{"formula": "LiCuS", "sg": "P4/nmm", "xc": "PET-OMat-S (machine-learned potential)", "V/N [Å³ per atom]": 14}
{"formula": "BaSrRu2O6", "sg": "P4/mmm", "case": "-1% isotropic strain within the (100) plane", "xc": "MACE-MPA-0 (machine-learned potential)", "E_strain [meV atom⁻¹]": 1.728, "average in-plane stress (σxx + σyy)/2 (tensile > 0) [GPa]": -2.166}